Calculated properties

formula; symmetry; system; theory; remark; result
Ta2MoPd; Fm-3m; -; DFT (LDA); -; atomic volume 16.0 Å³/atom
Hg2Cl3I; Pmm2; -; rVV10; -; largest normal-mode wavenumber at the simulation cell's Brillouin-zone center 251.9 cm-1
CaSe3; Pc; -; DFT-PBEsol; -; "isotropic shear modulus μ (Hill approximation) 17.02 GPa; Young's modulus (Voigt–Reuss–Hill average) 44.71 GPa; νH 0.313; vL (polycrystal) 3.673 km/s; S-wave velocity of the polycrystalline material 1.915 km/s; θD^el 218.8 K"
ScTaO4; I-4m2; -0.75% uniaxial strain parallel to [001]; OFR2; -; "strain energy per atom 0.371 meV atom⁻¹; σ (uniaxial, tension positive) -0.975 GPa"
TiTaNbRu3; P3m1; -; optB86b-vdW; -; atomic volume 15.3 Å³/atom
B2AsSb; R3m; -; sX-LDA; -; calculated band-gap energy 0.95 eV
SbRh3; Pm-3m; keeping the VRh3 lattice; DFT (r2SCAN); -; resistivity ρ at 300 K 10.3 μΩ-cm
Cd3ZnS3Te; R3m; -; PET-OMAD-S (machine-learned potential); without LO-TO splitting; maximum zone-center phonon frequency (no LO-TO splitting) 275 cm-1